| crystal | space group | case | method | remark | result |
|---|---|---|---|---|---|
| intermetallic Ir2Rh | No. 164 | (10-10) slab, 9.3 Å thick film | DFT (r2SCAN) | - | mean distance to the nearest neighbour 2.633 Å; distance between the film's outermost nuclei 8.275 Å; shortest distance between two atoms 2.604 Å |
| lanthanum tin oxide La4Sn2O | No. 139 | (100) slab, 7.2 Å thick film | DFT (r2SCAN) | - | mean distance to the nearest neighbour 2.889 Å; distance between the film's outermost nuclei 5.446 Å; shortest distance between two atoms 2.398 Å |
| half-Heusler ZrPdGe | - | (110) slab, 6.5 Å thick film | DFT (r2SCAN) | - | mean distance to the nearest neighbour 2.598 Å; distance between the film's outermost nuclei 4.326 Å; shortest distance between two atoms 2.569 Å |
| gadolinium copper germanide GdCuGe | No. 194 | (11-20) slab, 4.2 Å thick film | DFT-PBEsol | - | mean distance to the nearest neighbour 2.549 Å; distance between the film's outermost nuclei 2.180 Å; shortest distance between two atoms 2.416 Å |
| Ba2HgAsSb | No. 11 | (100) slab, 15.3 Å thick film | hybrid DFT (HSE06) | - | mean distance to the nearest neighbour 2.891 Å; distance between the film's outermost nuclei 13.45 Å; shortest distance between two atoms 2.572 Å |
| tin(IV) oxide | No. 227 | (001) slab, 6.7 Å thick film | DFT (r2SCAN) | - | mean distance to the nearest neighbour 2.064 Å; distance between the film's outermost nuclei 4.872 Å; shortest distance between two atoms 2.012 Å |
| hafnium ruthenium silicide Hf2RuSi2 | No. 127 | (100) slab, 9.4 Å thick film | DFT (r2SCAN) | - | mean distance to the nearest neighbour 2.550 Å; distance between the film's outermost nuclei 8.307 Å; shortest distance between two atoms 2.412 Å |
| lithium tantalum oxide Li2TaO3 | No. 12 | (010) slab, 13.2 Å thick film | hybrid DFT (HSE06) | - | mean distance to the nearest neighbour 1.963 Å; distance between the film's outermost nuclei 11.87 Å; shortest distance between two atoms 1.882 Å |
| intermetallic CaMgGa3 | No. 119 | (100) slab, 4.2 Å thick film | DFT (r2SCAN) | - | mean distance to the nearest neighbour 2.686 Å; distance between the film's outermost nuclei 3.503 Å; shortest distance between two atoms 2.522 Å |
| RbKC2 | Pnma | (010) surface, 8.6 Å film | hybrid DFT (HSE06) | - | mean distance to the nearest neighbour 2.091 Å; distance between the film's outermost nuclei 5.967 Å; shortest distance between two atoms 1.256 Å |
| MgTl2SiSe4 | I-42m | (100) surface, 7.9 Å film | hybrid DFT (HSE06) | - | mean distance to the nearest neighbour 2.553 Å; distance between the film's outermost nuclei 6.657 Å; shortest distance between two atoms 2.260 Å |
| Sc6Al2O | Fm-3m | (111) surface, 15.2 Å film | DFT (r2SCAN) | - | mean distance to the nearest neighbour 2.392 Å; distance between the film's outermost nuclei 12.84 Å; shortest distance between two atoms 2.184 Å |
| LaYNiCu | F-43m | (110) surface, 4.9 Å film | DFT (r2SCAN) | - | mean distance to the nearest neighbour 2.614 Å; distance between the film's outermost nuclei 2.954 Å; shortest distance between two atoms 2.500 Å |
| Au5CuBi4 | - | (110) film, about 12 Å thick, with P for the outermost Bi | DFT-PBEsol | - | mean distance to the nearest neighbour 2.559 Å; height between the outermost atoms 9.517 Å; distance from a replaced site to the nearest atom of the rest of the film 2.362 Å |
| cesium lithium chromium bromide Cs2LiCrBr6 | No. 164 | (11-20) slab, 11.2 Å thick film | DFT (r2SCAN) | - | mean distance to the nearest neighbour 2.741 Å; distance between the film's outermost nuclei 11.07 Å; shortest distance between two atoms 2.483 Å |
| Tl2SeI4 | I4/mmm | (101) surface, 11.7 Å film | hybrid DFT (HSE06) | - | mean distance to the nearest neighbour 3.005 Å; distance between the film's outermost nuclei 9.143 Å; shortest distance between two atoms 2.742 Å |
| intermetallic Mn3Fe | No. 139 | (100) slab, 7.0 Å thick film | DFT-PBEsol | doubtful | mean distance to the nearest neighbour 2.325 Å; distance between the film's outermost nuclei 6.128 Å; shortest distance between two atoms 2.304 Å |
| vanadium(IV) oxide | No. 63 | (110) slab, 9.3 Å thick film | DFT (r2SCAN) | - | mean distance to the nearest neighbour 1.725 Å; distance between the film's outermost nuclei 7.657 Å; shortest distance between two atoms 1.658 Å |
| intermetallic Zr3PdAu2Zn3 | No. 189 | (10-10) slab, 12.9 Å thick film | DFT-PBEsol | - | mean distance to the nearest neighbour 2.681 Å; distance between the film's outermost nuclei 10.88 Å; shortest distance between two atoms 2.603 Å |
| Ta2W9Mo | - | (10-10) film, about 8 Å thick ({211} on the underlying cubic axes), with Re for the outermost W | DFT-PBEsol | - | mean distance to the nearest neighbour 2.575 Å; height between the outermost atoms 6.337 Å; distance from a replaced site to the nearest atom of the rest of the film 2.499 Å |
| Ni7GaAs2 | I4/mmm | (100) surface, 3.6 Å film | DFT (r2SCAN) | - | mean distance to the nearest neighbour 2.274 Å; shortest distance between two atoms 2.229 Å |
| VNbO4 | P2/c | (001) surface, 5.0 Å film | hybrid DFT (HSE06) | - | mean distance to the nearest neighbour 1.868 Å; distance between the film's outermost nuclei 4.173 Å; shortest distance between two atoms 1.810 Å |
| YZrB4 | P6/mmm | (11-20) surface, 9.6 Å film | DFT (r2SCAN) | - | mean distance to the nearest neighbour 2.040 Å; distance between the film's outermost nuclei 8.632 Å; shortest distance between two atoms 1.678 Å |
| hafnium zirconium niobium nitride Hf2Zr2NbN5 | No. 44 | (010) slab, 9.0 Å thick film | DFT-PBEsol | - | mean distance to the nearest neighbour 2.182 Å; distance between the film's outermost nuclei 7.097 Å; shortest distance between two atoms 2.102 Å |
| Sc3SeS2 | No. 71 | (001) slab, 16.7 Å thick film | DFT (r2SCAN) | - | mean distance to the nearest neighbour 2.600 Å; distance between the film's outermost nuclei 15.08 Å; shortest distance between two atoms 2.565 Å |
| intermetallic ScHfIrCo | No. 216 | (110) slab, 4.5 Å thick film | DFT (r2SCAN) | - | mean distance to the nearest neighbour 2.598 Å; distance between the film's outermost nuclei 2.525 Å; shortest distance between two atoms 2.575 Å |
| magnesium nickel silicide Mg2NiSi | No. 194 | (10-10) slab, 7.1 Å thick film | DFT (r2SCAN) | - | mean distance to the nearest neighbour 2.454 Å; distance between the film's outermost nuclei 5.558 Å; shortest distance between two atoms 2.197 Å |
| In4GeS3 | No. 59 | (100) slab, 11.1 Å thick film | DFT (r2SCAN) | - | mean distance to the nearest neighbour 2.625 Å; distance between the film's outermost nuclei 9.060 Å; shortest distance between two atoms 2.535 Å |
| sodium silver chloride NaAg2Cl3 | No. 139 | (100) slab, 3.9 Å thick film | hybrid DFT (HSE06) | - | mean distance to the nearest neighbour 2.599 Å; distance between the film's outermost nuclei 2.335 Å; shortest distance between two atoms 2.594 Å |
| intermetallic Sc3Rh2PdGa3 | No. 189 | (10-10) slab, 18.6 Å thick film | DFT (r2SCAN) | - | mean distance to the nearest neighbour 2.634 Å; distance between the film's outermost nuclei 16.99 Å; shortest distance between two atoms 2.574 Å |
| intermetallic LaPtAuGa2 | No. 129 | (110) slab, 8.7 Å thick film | DFT (r2SCAN) | - | mean distance to the nearest neighbour 2.643 Å; distance between the film's outermost nuclei 7.053 Å; shortest distance between two atoms 2.464 Å |
| intermetallic MgHf2Zr | No. 99 | (110) slab, 10.9 Å thick film | DFT (r2SCAN) | - | mean distance to the nearest neighbour 3.043 Å; distance between the film's outermost nuclei 8.843 Å; shortest distance between two atoms 2.968 Å |